Computed values

bare (0001) face of ruthenium, reaction Ru(C6H6)(chd) → C12H13Ru* + H* (by C-H scission; Ru(C6H6)(chd) = (benzene)(1,3-cyclohexadiene)ruthenium) at a full inhibitor layer of butanethiol (bound by BuSH → C4H9S* + ½ H2; 5.7 per nm²), less one molecule per cell,, 1.57 nm² supercell
functional: r2SCAN+rVV10
remark: an unconfirmed saddle
Bader net atomic charge of the reacting Ru at the saddle point: 0.19 e
Bader net atomic charge of the reacting C at the saddle point: -0.28 e
Bader net atomic charge of the reacting H at the saddle point: 0.04 e